compound  symmetry  functional  result
Pt₈GeSi₂  No. 12  r²SCAN  incompressibility 208 GPa
VCoSi  No. 216  r²SCAN  valence-band separation E_v1 − E_v2 0.00 eV
Sc₆CS₅  No. 12  r²SCAN  main component V_zz of the EFG tensor at C 0.02 ×10²¹ V/m²
CaMg14VO16  P4/mmm  r2SCAN+U  magnitude of C_Q(V) 0.184 MHz; highest-frequency V NQR line 0.039 MHz